First-principles data

formula, case, method, remark, result
non-crystalline In-Ga oxide of metal composition In:Ga = 3:1, "108 O atoms, defect-free, quenched sample 8", HSE06 on r²SCAN geometries, such values missed their lab check; a learned potential made the glass, average magnitude of the ¹⁷O quadrupole coupling constant C_Q over all O atoms 3.49 MHz; average magnitude of C_Q(¹⁷O) for the 44 O atoms bonded to 3 metals 4.90 MHz; average magnitude of C_Q(¹⁷O) for the 63 O atoms bonded to 4 metals 2.46 MHz
interstitial H in amorphous Sn-Zn oxide (Sn:Zn = 1:1), 155-atom sample no. 2, r²SCAN + transition-state theory, "a learned potential made the glass; the activation energy is too high, to judge by measurements on In-Ga-Zn oxides", "diffusion activation energy of the defect (charge state +1, 100–400 °C) 1.07 eV; log10 of the Arrhenius prefactor of the diffusivity in cm²/s for charge +1 between 100 and 400 °C -2.4"